## Pm-3m PrHg(100) on Pnma BiCuS2(001)
r²SCAN+rVV10 results
remark: this method failed a lab check: work of separation
work of separation: 3.33 J/m²

## Pd(001) on YF3(010) (β-YF3 structure)
r²SCAN+rVV10 results
remark: this method failed a lab check: a work of adhesion's change between two substrates
work of separation: 0.52 J/m²
work of adhesion (at most twice the metal's surface energy): 0.52 J/m²
contact angle: 139 degrees